DFT results

Within r2SCAN meta-GGA, an O atom (bonded to 3 In and 1 Ga; 2.94 Å from the defect) at an O vacancy holding two H (charge +2; as one H on metal and a hydroxyl; the missing O was bonded to 3 In and 1 Ga; nearest metals Ga at 1.8 Å, In at 2.2 Å, In at 2.5 Å, In at 2.8 Å and In at 3.6 Å) in amorphous 10:1:1 indium-gallium-zinc oxide (remark: such values missed their lab check; a learned potential made the glass; includes a lasting rearrangement of the glass) is found to have a quadrupole coupling C_Q of ¹⁷O of -2.78 MHz and a field-gradient asymmetry η of 0.18.
An O atom (bonded to 3 In and 1 Zn; 2.74 Å from the defect) at an O vacancy holding one H (charge -1; as H on metal; the missing O was bonded to 1 In, 1 Ga and 1 Zn; nearest metals Zn at 1.5 Å, In at 2.1 Å, Ga at 2.5 Å, Zn at 3.3 Å and Zn at 3.4 Å) in amorphous 5:1:3 indium-gallium-zinc oxide was studied in HSE06 on r²SCAN geometries (remark: such values missed their lab check; a learned potential made the glass; it may ionize in a larger cell; metals trap two of the electrons, and in HSE06 such forms are almost never as stable as charge +1), where its quadrupole coupling C_Q of ¹⁷O equals 2.08 MHz.
Within LAK on r²SCAN geometries, an O atom (bonded to 2 In, 1 Ga and 1 Zn at 1.82 to 2.52 Å) in amorphous 3:2:1 indium-gallium-zinc oxide (defect-free, melt-quenched sample 7) (remark: such values missed their lab check; a learned potential made the glass) is found to have a quadrupole coupling C_Q of ¹⁷O of -2.85 MHz.
An O atom (bonded to 1 In and 2 Ga; 3.03 Å from the defect) at an O vacancy (charge 0; the missing O was bonded to 1 In and 2 Ga; nearest metals Ga at 1.5 Å, Ga at 1.7 Å, In at 2.2 Å, Ga at 3.5 Å and Ga at 3.6 Å) in a-InGaO (In:Ga = 1:5) was studied in HSE06 on r²SCAN geometries (remark: such values missed their lab check; a learned potential made the glass), where its quadrupole coupling C_Q of ¹⁷O equals 4.61 MHz.
Within r2SCAN meta-GGA, an O atom (bonded to 2 In and 1 Zn; 3.56 Å from the defect) at interstitial H (charge +1; as a hydroxyl; nearest metals In at 2.5 Å, In at 2.6 Å, Zn at 2.7 Å, In at 2.8 Å and Zn at 2.9 Å) in a-InZnO (In:Zn = 2:1) (remark: such values missed their lab check; a learned potential made the glass) is found to have a quadrupole coupling C_Q of ¹⁷O of 3.64 MHz and a field-gradient asymmetry η of 0.48.
An O atom (bonded to 3 In; 2.90 Å from the defect) (the higher in coupling of 2 such) at interstitial H (charge -1; as H on metal; nearest metals In at 1.8 Å, In at 2.2 Å, In at 2.8 Å, Ga at 3.6 Å and In at 3.6 Å) in amorphous 3:1:1 indium-gallium-zinc oxide was studied in LAK on r²SCAN geometries (remark: such values missed their lab check; a learned potential made the glass; the structure isn't a minimum in HSE06; usually not the lowest form at this charge; includes a lasting rearrangement of the glass), where its quadrupole coupling C_Q of ¹⁷O equals 4.21 MHz.
An O atom (bonded to 2 Ga and 1 Zn; 2.81 Å from the defect) at an O vacancy holding one H (charge +1; as H on metal; the missing O was bonded to 1 Ga and 2 Zn; nearest metals Ga at 1.9 Å, Zn at 1.9 Å, Zn at 2.5 Å, Ga at 3.3 Å and Zn at 3.4 Å) in amorphous 1:1:2 indium-gallium-zinc oxide was studied in r2SCAN meta-GGA (remark: such values missed their lab check; a learned potential made the glass), where its quadrupole coupling C_Q of ¹⁷O equals 5.22 MHz and its field-gradient asymmetry η equals 0.20.
Within HSE06 on r²SCAN geometries, an O atom (bonded to 2 In and 2 Zn; 3.01 Å from the defect) at an O vacancy with one H 2.7 Å away (charge -1; as H on metal; the missing O was bonded to 1 In and 3 Zn; the metals nearest to the vacant site are Zn at 1.6 Å, Zn at 1.8 Å, In at 2.0 Å, Zn at 2.2 Å and Zn at 3.1 Å) in amorphous 5:1:6 indium-gallium-zinc oxide (remark: such values missed their lab check; a learned potential made the glass; it may ionize in a larger cell; metals trap two of the electrons, and in HSE06 such forms are almost never as stable as charge +1) is found to have a quadrupole coupling C_Q of ¹⁷O of 2.28 MHz.
Within LAK on r²SCAN geometries, an O atom (bonded to 2 Ga and 2 Zn; 3.01 Å from the defect) at an O vacancy (charge +2; the missing O was bonded to 1 In, 1 Ga and 1 Zn; nearest metals Ga at 2.0 Å, Zn at 2.3 Å, In at 2.8 Å, Ga at 3.1 Å and Zn at 3.1 Å) in amorphous 1:4:1 indium-gallium-zinc oxide (remark: such values missed their lab check; a learned potential made the glass; includes a lasting rearrangement of the glass) is found to have a quadrupole coupling C_Q of ¹⁷O of 4.20 MHz.
An O atom (bonded to 3 Ga at 1.84 to 1.89 Å) in a-GaZnO (Ga:Zn = 1:1) (defect-free, melt-quenched sample 6) was studied in LAK on r²SCAN geometries (remark: such values missed their lab check; a learned potential made the glass), where its quadrupole coupling C_Q of ¹⁷O equals 5.57 MHz.
Within r²SCAN with semicore states, an O atom (bonded to 4 Zn at 1.94 to 2.05 Å) in amorphous In-Zn oxide (In:Zn = 1:5) (defect-free, quenched sample 4) (remark: such values missed their lab check; a learned potential made the glass) is found to have a quadrupole coupling C_Q of ¹⁷O of 4.28 MHz.
An O atom (bonded to 1 In and 2 Ga; 3.40 Å from the defect) at an O vacancy (charge 0; the missing O was bonded to 1 In, 2 Ga and 1 Zn; nearest metals In at 1.6 Å, Ga at 2.0 Å, Zn at 2.1 Å, Ga at 2.2 Å and Zn at 3.6 Å) in amorphous 1:3:2 indium-gallium-zinc oxide was studied in r2SCAN meta-GGA (remark: such values missed their lab check; a learned potential made the glass), where its quadrupole coupling C_Q of ¹⁷O equals 4.81 MHz and its field-gradient asymmetry η equals 0.33.
An O atom (bonded to 3 Ga; 3.89 Å from the defect) at an O vacancy (charge +2; the missing O was bonded to 3 Ga; nearest metals Ga at 1.5 Å, Ga at 2.0 Å, Ga at 2.8 Å, Ga at 3.0 Å and Ga at 3.4 Å) in a-GaZnO (Ga:Zn = 5:1) was studied in HSE06 on r²SCAN geometries (remark: such values missed their lab check; a learned potential made the glass), where its quadrupole coupling C_Q of ¹⁷O equals 5.27 MHz.
Within r2SCAN meta-GGA, an O atom (bonded to 2 In, 1 Ga and 1 Zn; to 2 In and 1 Ga without the defect; 3.43 Å from the defect) at an O vacancy with one H 4.3 Å away (charge +1; as H on metal; the missing O was bonded to 3 Ga and 1 Zn; the metals nearest to the vacant site are Ga at 2.1 Å, Zn at 2.2 Å, Ga at 2.4 Å, Ga at 2.5 Å and Ga at 3.1 Å) in amorphous InGaZnO4 of low density (5.53 g/cm³) (remark: such values missed their lab check; a learned potential made the glass; the structure isn't a minimum in HSE06) is found to have a quadrupole coupling C_Q of ¹⁷O of 3.31 MHz and a field-gradient asymmetry η of 0.22.
Within HSE06 on r²SCAN geometries, an O atom (bonded to 1 In and 3 Zn; 3.40 Å from the defect) at an O vacancy (charge 0; the missing O was bonded to 4 Zn; nearest metals Zn at 1.6 Å, Zn at 1.8 Å, Zn at 1.9 Å, Zn at 2.6 Å and Ga at 3.5 Å) in amorphous 1:3:6 indium-gallium-zinc oxide (remark: such values missed their lab check; a learned potential made the glass) is found to have a quadrupole coupling C_Q of ¹⁷O of 1.76 MHz.
Within HSE06 on r²SCAN geometries, an O atom (bonded to 2 In and 1 Ga; 3.14 Å from the defect) at interstitial H (charge +1; as a hydroxyl; nearest metals In at 2.5 Å, In at 2.7 Å, In at 2.8 Å, Zn at 2.9 Å and Zn at 3.1 Å) in amorphous In-Ga-Zn oxide (In:Ga:Zn = 2:1:3) (remark: such values missed their lab check; a learned potential made the glass) is found to have a quadrupole coupling C_Q of ¹⁷O of 5.75 MHz.